Calculations on an O atom (bonded to 1 In, 1 Ga and 1 Zn; 3.89 Å from the defect) at interstitial H (charge -1; as a hydroxyl; nearest metals Zn at 2.4 Å, In at 2.7 Å, In at 2.8 Å, Zn at 2.9 Å and In at 2.9 Å) in a-InGaZnO4 at a low density of 4.75 g/cm³ with LAK on r2SCAN geometries (remark: such values missed their lab check; a learned potential made the glass; metals trap two of the electrons, and in HSE06 such forms are almost never as stable as charge +1; includes a lasting rearrangement of the glass) yield an oxygen-17 quadrupolar coupling C_Q of 4.26 MHz.